Simulation summary

optB88-vdW gives PdAuAgIn in P42/mmc, #131 an atomic volume of 18.2 Å3/atom.